First-principles data

Ga2Al2SbAs3 in Fmm2, at 2 GPa | DFT-PBEsol | a-axis lattice constant 8.117 Å | unit-cell parameter b 8.114 Å | unit-cell parameter c 11.45 Å | ρ 4.757 g/cm³ | mean nearest-neighbour (NN) spacing 2.457 Å | shortest Al–X distance (X in the first shell) 2.433 Å
face-centered cubic zirconium | DFT-PBE | a-axis lattice constant 4.528 Å | ρ 6.525 g/cm³ | mean nearest-neighbour (NN) spacing 3.202 Å [measured: Zr (hexagonal, P63/mmc): density = 6.51 g/cm³ (298 K)]